DFT results

| formula | space group | case | functional | remark | electron effective mass [m_e] |
|---|---|---|---|---|---|
| ordered Hf₀.₇₅Ti₀.₂₅O₂ | R3̄m | P = 15 GPa | DFT-PBEsol | - | 1.99 |
| ordered Mg₀.₂Hg₀.₂Zn₀.₆Te | Imm2 | - | rSCAN | - | 0.10 |
| Rb₂SnSeTe | P2₁/m | - | DFT-PBEsol | - | 0.35 |
| C₆H₆AlIO₂ | P1̄ | - | r2SCAN+D3(BJ) | doubtful: the cell isn't fully relaxed | 4.36 |
| K₃Na₂AuO₂Te | P4̄m2 | - | HISS | - | 0.94 |
| ordered Mo₀.₂₅W₀.₇₅Te₂ | Imm2 | ε_biax = +1% in the (010) plane | r2SCAN+rVV10 | - | 0.60 |
| lutetium indium carbide (LuIn₃C₃) | P6₃/mmc | - | DFT-PBEsol | doubtful: the gap is so narrow that the bands may be inverted | 0.06 |
| ordered Ga₀.₁₂₅Al₀.₈₇₅P₀.₂₅As₀.₇₅ | Pm | ε_biax = -1% in the (100) plane | DFT (LDA) | - | 0.32 |
| ordered Hf₀.₈Zr₀.₂S₂ | C2/m | - | DFT (LDA) | doubtful | 0.58 |
| LaSH | P-6m2 | at 9 GPa | DFT-PBEsol | - | 0.34 |
| HgZn6S7 | R3m | - | mTASK | - | 0.34 |
| calcium indium telluride (CaIn₂Te₄) | I422 | ε_biax = -4.5% in the (001) plane | DFT-PBEsol | - | 0.33 |